Within r2SCAN meta-GGA, Tb₈P₂Se₇ [P3̄1m, No. 162] is found to have a ρ of 7.38 g/cm³, an energy relative to competing phases of -8 meV/atom and a DOS at the Fermi level of 0.27 per eV per atom.

Within r2SCAN meta-GGA, Fe2Co3Al [I4/mmm] is found to have a ρ of 7.66 g/cm³, an energy relative to competing phases of -4 meV/atom, a cohesive energy of the solid of 4.86 eV per atom and a DOS at the Fermi level of 0.16 per eV per atom.

Within r2SCAN meta-GGA, Cu8AlGe [P21] is found to have a ρ of 8.24 g/cm³, an energy relative to competing phases of 20 meV/atom, a cohesive energy of the solid of 3.92 eV per atom and a DOS at the Fermi level of 0.18 per eV per atom.

Within r2SCAN meta-GGA, BiLa₉P₆S₂ [P3̄m1, No. 164] is found to have a ρ of 5.58 g/cm³, an energy relative to competing phases of 31 meV/atom, a cohesive energy of the solid of 5.47 eV per atom and a DOS at the Fermi level of 0.30 per eV per atom.

Within r2SCAN meta-GGA, the zirconium tungsten carbide Zr₂WC₃ [P3̄m1, No. 164] is found to have a ρ of 9.29 g/cm³, an energy relative to competing phases of 82 meV/atom, a cohesive energy of the solid of 7.67 eV per atom and a DOS at the Fermi level of 0.24 per eV per atom.

SbOF (antimony(III) oxyfluoride) [P2₁/c, No. 14] was studied in r2SCAN+D4, where its ρ equals 5.38 g/cm³ and its energy relative to competing phases equals -7 meV/atom.

Within r2SCAN meta-GGA, HfFe3 [P63/mmc] is found to have a ρ of 10.28 g/cm³, an energy relative to competing phases of 41 meV/atom, a cohesive energy of the solid of 5.24 eV per atom and a DOS at the Fermi level of 0.47 per eV per atom.

Within r2SCAN+rVV10, (NO2)NbF6 [Cmmm] is found to have a ρ of 3.24 g/cm³, an energy relative to competing phases of -67 meV/atom and a cohesive energy of the solid of 4.55 eV per atom.

Th4C3As [R-3m] was studied in r2SCAN meta-GGA, where its ρ equals 10.13 g/cm³, its energy relative to competing phases equals -2 meV/atom, its cohesive energy of the solid equals 6.90 eV per atom and its DOS at the Fermi level equals 0.19 per eV per atom.

Rb4CaP [P-3m1] was studied in r2SCAN meta-GGA, where its ρ equals 1.73 g/cm³, its energy relative to competing phases equals 71 meV/atom and its cohesive energy of the solid equals 1.82 eV per atom.

Within r2SCAN meta-GGA, Al₂BeSiO₆ [P1̄, No. 2] is found to have a ρ of 3.63 g/cm³, an energy relative to competing phases of 41 meV/atom and a cohesive energy of the solid of 6.40 eV per atom.

Within r2SCAN meta-GGA, calcite-type scandium borate is found to have a ρ of 3.44 g/cm³, an energy relative to competing phases of -18 meV/atom and a cohesive energy of the solid of 7.02 eV per atom. In the lab, it shows a density of 3.45 g/cm³ (calcite type).

the calcium lanthanum neodymium oxide Ca₂LaNdO₄ [Imma, No. 74] was studied in r2SCAN meta-GGA, where its ρ equals 5.86 g/cm³, its energy relative to competing phases equals 95 meV/atom and its DOS at the Fermi level equals 0.27 per eV per atom.

NaAlO₂ (sodium aluminate) [P6₃/mmc, No. 194] was studied in r2SCAN meta-GGA, where its ρ equals 3.61 g/cm³, its energy relative to competing phases equals 40 meV/atom and its cohesive energy of the solid equals 5.36 eV per atom. When NaAlO2 (β, Pna21) is measured, the density is 2.693 g/cm³.

Within r2SCAN meta-GGA, BaOs2B2 [I4/mmm] is found to have a ρ of 9.73 g/cm³, an energy relative to competing phases of -17 meV/atom, a cohesive energy of the solid of 6.40 eV per atom and a DOS at the Fermi level of 0.60 per eV per atom.

YNiO₃ (yttrium nickelate) [Pbcm, No. 57] was studied in r2SCAN meta-GGA, where its ρ equals 5.28 g/cm³, its energy relative to competing phases equals 149 meV/atom and its cohesive energy of the solid equals 5.83 eV per atom.